Simulation summary

formula  space group  case  method  E_f [eV per atom]  experiment
B-Ta2O5  C2/c, No. 15  nonmagnetic calculation  r²SCAN+U  -3.20  Ta2O5 (β): formation enthalpy = -489 kcal/mol (powder, 298.15 K, combustion bomb calorimetry)
BaZn3V2O8(OH)2  R-3m  -  DFT (r2SCAN)  -2.18  -
MgAc2S4  Ama2, No. 40  -  DFT (r2SCAN)  -2.18  -
CaO6  Fddd, No. 70  -  DFT (r2SCAN)  -0.75  -
Fe2Na3O3N  P2_1, No. 4  -  DFT (r2SCAN)  -1.24  -
Mn3KO6  C2/m, No. 12  -  DFT (r2SCAN)  -2.09  -
NbTaLi2O4  C2, No. 5  nonmagnetic calculation  DFT (r2SCAN)  -2.34  -
α-PtO2  P6_3mc, No. 186  -  optB86b-vdW  -0.58  PtO2 (phase not stated): formation enthalpy = -0.464 eV/atom (298 K)